[PBEsol] monoclinic SnIn6 (C2/m), +0.75% (001) biaxial strain: lattice parameter along the a axis = 22.65 angstrom, lattice constant b = 4.999 angstrom, lattice parameter c = 3.230 angstrom, density = 7.366 g/cm^3, average distance from each atom to its closest neighbor = 3.214 angstrom, minimum first-shell distance around Sn = 3.230 angstrom
[PBE] hexagonal Na6AsBi (P-6m2): lattice parameter along the a axis = 5.292 angstrom, lattice parameter c = 9.404 angstrom, density = 3.072 g/cm^3, average distance from each atom to its closest neighbor = 3.032 angstrom
[PBE] LaBiAl2O6 (P3m1), at 2.5 GPa: lattice parameter along the a axis = 3.431 angstrom, lattice parameter c = 13.06 angstrom, density = 6.210 g/cm^3, average distance from each atom to its closest neighbor = 2.027 angstrom, mean bond length between the Al site and its 4 nearest neighbours = 1.936 angstrom
[PBE] Na2CuNbO4 (P-6m2), at 1.5 GPa: lattice parameter along the a axis = 3.481 angstrom, lattice parameter c = 10.27 angstrom, density = 4.107 g/cm^3, average distance from each atom to its closest neighbor = 2.026 angstrom, minimum first-shell distance around O = 1.884 angstrom, first-shell O bond distance (max.) = 2.010 angstrom
[PBE+D3(BJ)] rhombohedral Ga2TeSe (R3m): lattice parameter along the a axis = 3.937 angstrom, lattice parameter c = 24.28 angstrom, density = 5.289 g/cm^3, average distance from each atom to its closest neighbor = 2.513 angstrom
[PBEsol] Sn2STe (Cm), -3% uniaxial strain along [100]: lattice parameter along the a axis = 7.163 angstrom, lattice constant b = 4.299 angstrom, lattice parameter c = 7.411 angstrom, density = 6.141 g/cm^3, average distance from each atom to its closest neighbor = 2.923 angstrom, minimum first-shell distance around Te = 3.103 angstrom
[PBE] monoclinic SnCSi2O8 (C2), -0.75% (001) biaxial strain: lattice parameter along the a axis = 6.520 angstrom, lattice constant b = 6.479 angstrom, lattice parameter c = 7.158 angstrom, density = 3.458 g/cm^3, average distance from each atom to its closest neighbor = 1.566 angstrom, minimum first-shell distance around Si = 1.634 angstrom
[PBEsol] orthorhombic NiPdCoFe (Pmmm), -2% strain applied along the [100] axis: lattice parameter along the a axis = 3.488 angstrom, lattice constant b = 3.623 angstrom, lattice parameter c = 3.711 angstrom, density = 9.913 g/cm^3, average distance from each atom to its closest neighbor = 2.514 angstrom, minimum first-shell distance around Fe = 2.514 angstrom
[PBEsol] rhombohedral AlGaP2 (R3m), +1.5% (0001) biaxial strain: lattice parameter along the a axis = 3.915 angstrom, lattice parameter c = 18.75 angstrom, density = 3.175 g/cm^3, average distance from each atom to its closest neighbor = 2.366 angstrom, minimum first-shell distance around Ga = 2.364 angstrom, first-shell Ga bond distance (max.) = 2.386 angstrom
[PBEsol] rhombohedral Sn4S7Te (R3m), -1% (0001) biaxial strain: lattice parameter along the a axis = 7.430 angstrom, lattice parameter c = 17.97 angstrom, density = 4.795 g/cm^3, average distance from each atom to its closest neighbor = 2.596 angstrom, minimum first-shell distance around Sn = 2.566 angstrom, first-shell Sn bond distance (max.) = 2.862 angstrom
[PBE] Cr2PAs (Pmn21), +1% uniaxial strain along [010]: lattice parameter along the a axis = 3.132 angstrom, lattice constant b = 5.590 angstrom, lattice parameter c = 6.083 angstrom, density = 6.545 g/cm^3, average distance from each atom to its closest neighbor = 2.341 angstrom, minimum first-shell distance around P = 2.299 angstrom
[PBEsol] tetragonal MoWO6 (P4/mmm), pressurized to 8 GPa: lattice parameter along the a axis = 3.760 angstrom, lattice parameter c = 7.518 angstrom, density = 5.872 g/cm^3, average distance from each atom to its closest neighbor = 1.877 angstrom, minimum first-shell distance around O = 1.873 angstrom, first-shell O bond distance (max.) = 1.886 angstrom